First-principles data

According to DFT (LDA), a (1 0 0)-oriented surface of Cu3Ti-type Cu3Sn (thickness t = 8.5 Å) has a work function of 4.77 eV.
At the vdW-DF-C09 level, a (11-20)-oriented surface of Sn2Si3C2Ge3 in R3m (thickness t = 7.4 Å) shows a work function of 4.42 eV.
According to DFT-PBEsol, the (10-10) surface of Ta2NbN3 in P-62m (13.5 Å film) has a work function of 4.69 eV.
At the DFT-PBEsol level, a (0 1 0)-oriented surface of CoPtNiAl3 intermetallic in Amm2 (thickness t = 8.2 Å) shows a work function of 4.94 eV.
Experiment gives WSi2 (I4/mmm) a work function of 4.7 eV (approximate mid-value of reported values). At the PW91 level, the (110) surface of tetragonal WSi2 in I4/mmm (11.4 Å film) shows a work function of 4.33 eV.
At the DFT (LDA) level, a (11-20)-oriented surface of Sn2Si3C4Ge in R3m (thickness t = 6.8 Å) shows a work function of 4.75 eV.
Measurements on VO2 (P21/c) find a work function of 4.81 eV. At the DFT-PBE level, a (0 0 1)-oriented surface of vanadium dioxide(R) (thickness t = 5.7 Å) shows a work function of 4.87 eV.
According to DFT (r2SCAN), a (0 0 1)-oriented surface of HfTa2Si6 (hafnium tantalum silicide) in C222 (thickness t = 19.9 Å) has a work function of 4.14 eV.
According to DFT (r2SCAN), a vanadium-on-Ta substitution in a sheet of TaWSe4 (tantalum tungsten selenide) (on 1 of 6 sublattice sites) has a work function of 5.48 eV.
According to DFT (LDA), a slab model of the (110) surface of CuZn intermetallic (thickness t ≈ 8 Å) has a work function of 4.86 eV.
At the DFT-PBEsol level, a (1 0 0)-oriented surface of PtNi3Al4 intermetallic in Cmmm (thickness t = 8.7 Å) shows a work function of 4.33 eV.
At the DFT-PBE level, a (1 0 0)-oriented surface of TiCuAl4 intermetallic in P4/nmm (thickness t = 8.0 Å) shows a work function of 3.68 eV.
In the lab, CoSi2 (Fm-3m) shows a work function of 4.4 eV (approximate mid-value of reported values). According to DFT (LDA), a (1 1 1)-oriented surface of fluorite-type cobalt disilicide in Fm-3m (thickness t = 9.2 Å) has a work function of 5.36 eV.
According to r2SCAN+SOC, the (010) surface of ZrPtGe2 in Pmn21 (12.4 Å film) has a work function of 3.78 eV.
At the DFT-PBEsol level, a (1 0 0)-oriented surface of Hf4AgCu intermetallic in C2/m (thickness t = 17.0 Å) shows a work function of 3.96 eV.
According to DFT-PBEsol, a (1 0 0)-oriented surface of PtPdSi (platinum palladium silicide) in I-4m2 (thickness t = 4.0 Å) has a work function of 5.22 eV.
At the DFT (LDA) level, the (010) surface of MnNiP in Pnma (6.9 Å film) shows a work function of 5.02 eV.
According to DFT-PBE, a (10-10)-oriented surface of LaY intermetallic in P63/mmc (thickness t = 9.6 Å) has a work function of 3.18 eV.
At the DFT-PBE level, a (1 0 1)-oriented surface of CuAl2-type Ta2Ni in I4/mcm (thickness t = 3.8 Å) shows a work function of 4.23 eV.
According to rVV10, a two-dimensional crystal of CuCrBr4 (copper chromium bromide) in P2/m (2L) has a work function of 5.21 eV.
At the DFT-PBE level, a (0 1 0)-oriented surface of TaNbSb2 (tantalum niobium antimonide) in Imm2 (thickness t = 3.7 Å) shows a work function of 4.70 eV.
In the lab, Ag (Fm-3m) shows a work function of 4.52 eV. According to DFT (LDA), a (11-20)-oriented surface of 2H-elemental silver (thickness t = 5.9 Å) has a work function of 4.57 eV.
At the DFT-PBEsol level, the neutral V_{Sn} defect in a sheet of stannous oxide (SnO) (36 atoms per supercell) shows a work function of 5.25 eV.
According to DFT (r2SCAN), a (1 1 0)-oriented surface of AlCu intermetallic in P4/mmm (thickness t = 11.8 Å) has a work function of 4.52 eV.